DFT results

formula	symmetry	system	method	remark	result
In2Ga6AsSe7	P1, No. 1	dopants far apart	HSE06+D3(BJ)	-	calculated widest band gap in the vicinity of the Fermi level 0.632 eV
Sr3V2O8	R-3m	Na substituting for V, 1 in 4	PBEsol	doubtful: two programs disagree under PBEsol	total spin moment per cell 4 μ_B; largest on-site spin moment 0.932 μ_B
Hf3Nb2C3N2	I4/mmm, No. 139	(001) face, 11.3 Å thick layer	HSE06	-	density of states within about 0.2 eV of the Fermi energy 0.276 states/eV per atom
Ca5Ga2Al	Fmmm, No. 69	neutral Ca vacancy (8-fold site), 32-atom supercell, referenced to the pure elements	r²SCAN	-	E_f 2.2 eV
Ir2CoZn	Cm, No. 8	In substitutional on Zn, 1 in every 9 substituted	PBEsol+DMFT	-	maximum long-time d-shell magnetic moment in the paramagnetic phase 0.974 μ_B; max. instantaneous d moment 1.674 μ_B
Zr2IrPtCu2Al2	P-4m2, No. 115	-	optB86b-vdW	-	calculated bandgap energy 0.0 eV
CaCO3-IIIb	P-1	neutral Ca vacancy (8-fold site), 40-atom cell	r²SCAN	-	average nearest-neighbor outward relaxation at the defect site 0.122 angstrom; largest displacement magnitude among host-lattice atoms 0.287 angstrom
Ba5Cr5O14	P-3m1	-	PBEsol	not the ground state	ΔEf -2.4 eV/atom
weberite Na2NiFeF7	-	In substitutional on Ni, 1 in every 4 substituted	r²SCAN	not the ground state	total spin moment per cell 25 μ_B; largest on-site spin moment 4.049 μ_B
YHfP2	R-3m, No. 166	(11-20) face, 3.8 Å thick layer	PBEsol	-	WF 3.5 eV
Mn3Sn2S2	R-3m, No. 166	neutral Sn vacancy (6-fold site), 28-atom supercell	revM06	doubtful: the moment doesn't fit the electron count, so bands are partly filled on this k-mesh	calculated occupied-unoccupied gap 0.000 eV; total spin moment per cell 31.25 μ_B; largest on-site spin moment 3.332 μ_B
Cs5H4Br	C2/m, No. 12	-	HSEsol	-	calculated bandgap energy 3.7 eV